dimagnesium tricarbide in C2/m, #12, (010) surface plane, 14.0 Å thin film by N12 => electron affinity 2.19 eV
RhCo2 in P4/nmm, (101) surface, 10.0 Å film by DFT-LDA => work function 4.69 eV
titanium aluminum chloride TiAl2Cl8 in C2/c, #15 by r2SCAN+D3(BJ) => largest spin moment on one atom 1.641 μB
barium niobium oxide Ba4Nb2O9 in P63/m, #176, Sn atom occupying a Nb lattice site, 1 out of 4 by DFT (PBEsol) => substitution energy 6.48 eV
La3CoBi in R-3m by OFR2 => density of states within about 0.4 eV of the Fermi level 0.925 states/eV per atom
AgBiF4 in P4/mmm, (101) surface, 9.8 Å film by vdW-DF3-opt2 => electron affinity 4.43 eV
As2 F12 Zn1 in P-1, #2, O atom occupying a F lattice site (site 6 of 6), 1 out of 36 by HSE06+D3(BJ) (remark: doubtful) => computed widest gap near the Fermi level 3.892 eV
Mg-Ag-Al compound Mg3Ag4Al in R-3m, #166, neutral Mg antisite on the Al site, 32-site supercell, all Δμ = 0 relative to the elemental phases by PET-OMAD-S (machine-learned potential) => formation energy -0.16 eV
Bi1 Ge1 Pt2 in Pbcm, #57, (100) surface plane, 7.8 Å thin film by DFT (r2SCAN) => surface energy 0.45 J/m²
rhombohedral BaTiO3 in R3m by N12 => shear modulus (Hill average) 49.28 GPa, Young's modulus (Hill average) 128.6 GPa, elastic constant C11 249.5 GPa, elastic constant C12 70.26 GPa, elastic constant C13 31.13 GPa, elastic constant C33 229.6 GPa [expt.: BaTiO3 (P4mm): shear modulus = 37 GPa (298 K), Young's modulus = 118 GPa (ceramic)]
Au-Ag compound Au3Ag8 in C2/m, #12, (100) surface plane, 8.7 Å thin film by SevenNet-l3i5 (machine-learned potential) => surface energy 0.97 J/m²
Co-Ni compound CoNi3 in Imm2, #44, (100) surface plane, 3.7 Å thin film by hybrid DFT (HSE06) (remark: doubtful: it includes the strain energy of another functional's geometry) => surface energy 1.60 J/m²
pseudo-hollandite TlCr5S8, neutral Cr vacancy (site 2 of 3), 28-site supercell, all Δμ = 0 relative to the elemental phases by DFT (PBEsol) (remark: not the ground state; doubtful: it relaxed to a cell whose proportions differ from the given one's by over 8%) => formation energy 2.05 eV
Cu4GaP10 in R3m, Li substituting for Cu (6-fold site), 1 in 8 by DFT (PBEsol) => density of states within about 0.4 eV of the Fermi level 0.333 states/eV per atom
ruthenia in Pa-3, #205, As atom occupying an O lattice site, 1 out of 16 by WC => density of states within about 0.4 eV of the Fermi level 0.606 states/eV per atom
ordered PbSe0.5Te0.5 in C2/m, #12, neutral Se antisite on the Pb site (site 1 of 2), 36-site supercell, all Δμ = 0 relative to the elemental phases by PET-OMat-S (machine-learned potential) => formation energy 1.93 eV
RbGaSbH in P3m1, (11-20) surface, 8.7 Å film by N12 (remark: doubtful: it includes the strain energy of another functional's geometry) => surface energy 0.30 J/m²
half-Heusler TiIrAs, (110) surface plane, 4.2 Å thin film by DFT (r2SCAN) => electron affinity 3.94 eV
titanium molybdenum germanide Ti2MoGe2 in P4/mbm, #127 by DFT (r2SCAN) => formation energy -0.60 eV per atom
S2 Se3 Te1 Zr3, neutral Se antisite on the Zr site (next to 1 S, 4 Se and 1 Te) in a sheet, 27-site supercell, all Δμ = 0 relative to the elemental phases by vdW-DF3-opt2 (remark: doubtful: it includes the strain energy of another functional's geometry) => formation energy 4.81 eV
Ta2WMo in P4/mmm by PET-MAD-S 1.6 (machine-learned potential) => bulk modulus 183 GPa
lanthanum rhodium phosphide LaRh2P2 in Fmmm, #69, As atom occupying a P lattice site (4-fold site), 1 out of 12 by DFT (r2SCAN) => substitution energy 0.64 eV
cesium thallium potassium sulfide CsTlK2S2 in Pmn21, #31 by MN12-SX => computed band gap 2.36 eV
rock-salt plutonium antimonide, (001) surface plane, 9.2 Å thin film by DFT (PBEsol) => density of states within about 0.2 eV of the Fermi level 5.227 states/eV per atom, spin polarisation near the Fermi level 97.21 %, largest spin moment on one atom 4.905 μB